DFT results

NbNi<sub>2</sub>Pt<sub>3</sub>Al<sub>2</sub> (#156)
functional: r2SCAN
enthalpy of formation: -0.6 eV per atom

TaFe6Ga (P4/mmm)
functional: PET-OMat-S (machine-learned potential)
enthalpy of formation: -0.1 eV per atom

SrLa2PbO6 (R-3)
functional: MACE-MPA-0 (machine-learned potential)
enthalpy of formation: -2.7 eV per atom

Au5In2 (Cccm)
functional: r2SCAN+rVV10
enthalpy of formation: -0.2 eV per atom

CoFe<sub>6</sub>Ni<sub>7</sub> (#123)
functional: PBEsol
enthalpy of formation: 0.0 eV per atom

Zr<sub>2</sub>IrSi<sub>2</sub> (#71)
functional: MS1
remark: doubtful: it includes the strain energy of another functional's geometry
enthalpy of formation: -1.0 eV per atom

Nb<sub>8</sub>Ni<sub>3</sub>Ru (#12)
functional: MACE-MPA-0 (machine-learned potential)
enthalpy of formation: -0.1 eV per atom

La<sub>2</sub>CdSi<sub>2</sub> (#12)
functional: vdW-DF-cx
remark: doubtful: it includes the strain energy of another functional's geometry
enthalpy of formation: -0.6 eV per atom